Calculated properties

Task: estimate the transition-state theory on optB88-vdW//r2SCAN+rVV10 result for diethyl sulfide adsorbed on a-SiO2 (4.1 OH/nm²) (1.45 nm² periodic slab, gas held at 10 Pa) (remark: not checked against measurements; one patch of a glass that a learned potential made; the slab has a lower form).
Answer: log10 of the equilibrium fractional coverage by the intact molecule at 250 °C, ignoring reactions -1.5

Q: What does transition-state theory on r2SCAN+rVV10 give for tricarbonyl(trimethylenemethane)ruthenium adsorbed on a full inhibitor layer of 1,2,4-triazole (bound by triazole + NH2* → C2H2N3* + NH3; 3.4 per nm²), less one molecule per cell, on amorphous Si3N4 surface with 4.3 NH2 nm⁻² and 4.3 NH nm⁻² (1.16 nm² periodic slab, gas held at 10 Pa) (remark: not checked against measurements; one patch of a glass that a learned potential made; the slab has a lower form; with estimated vibrations)?
A: The log10 of the equilibrium fractional coverage by the intact molecule at 250 °C, ignoring reactions is -6.6.

Task: estimate the transition-state theory on r2SCAN+rVV10 result for HfCl4 adsorbed on a full inhibitor layer of trichloro(propyl)silane (bound by Si(nPr)Cl3 → SiC3H7* + 3 Cl*; 1.3 per nm²) on W(110) (clean surface) (1.48 nm² periodic slab, gas held at 10 Pa) (remark: not checked against measurements; with estimated vibrations).
Answer: log10 of the equilibrium fractional coverage by the intact molecule at 250 °C, ignoring reactions -4.7

Task: estimate the transition-state theory on rev-vdW-DF2//r2SCAN+rVV10 result for RuO4 adsorbed on a full inhibitor layer of trimethoxy(propyl)silane (bound by Si(nPr)(OMe)3 → SiC6H15O3* + ½ H2; 1.9 per nm²), less one molecule per cell, on Ru(0001) (clean surface) (1.57 nm² periodic slab, gas held at 10 Pa) (remark: not checked against measurements; its electronic state is in doubt; with estimated vibrations).
Answer: log10 of the equilibrium fractional coverage by the intact molecule at 250 °C, ignoring reactions 0.0